DFT results

formula  space group  system  method  result
HfZrSeSTe2  Pm  1 + 1 superlattice  PBE+D3(BJ)  density ρ 6.811 g/cm3; mean distance to the closest neighbouring atom 2.689 Å; cell parameter a 6.527 Å; b lattice parameter 3.771 Å; c 12.60 Å; β angle of the conventional unit cell 90.02 deg
AlC2GaY6  Fm-3m  1 + 1 superlattice  optB88-vdW  mean atomic volume 23.0 A^3/atom
PdRh  P4/mmm  1 + 1 superlattice  DFT-LDA  density of states N(E) averaged over approximately E_F ± 0.4 eV 1.606 states/eV per atom
FePtNi2  Pmm2  -  AM05  calculated bandgap energy 0.00 eV